2H-tungsten diselenide, Hf_W center
functional: r2SCAN+rVV10
Bader charge of the Hf atom (defect charge -1): 1.81 e
Bader charge of the Hf atom (defect charge -2): 1.78 e

the aqueous equilibrium [Ce(H2O)9]⁴⁺ + F⁻ ⇌ [CeF(H2O)7]³⁺ + 2 H2O
functional: PBE0-D3(BJ)/SMD//B3LYP-D4 with 12 explicit outer waters
remark: the same calculation in ωB97M-V/SMD missed its lab check; the method's mean absolute error on like measurements is 2.2 log units
log10 of the binding constant at 25 °C: 9.2